- Cu2SnS3 (space group Cc), (010) surface, 11.4 Å film: PBEsol surface energy 0.50 J/m2
- FeSi-type RuSi (space group P213), (001) surface, 7.1 Å film: PBE surface energy 2.10 J/m2